Calculated properties

When coherently strained Pt on Au(110) is calculated with r²SCAN+rVV10 (remark: this method missed its lab check on wetting; two layers have merged into one denser, buckled layer), the energy per atom to add monolayer 2 from the unstrained bulk metal is -0.02 eV and the energy per atom to add monolayer 3 from the unstrained bulk metal is 0.17 eV.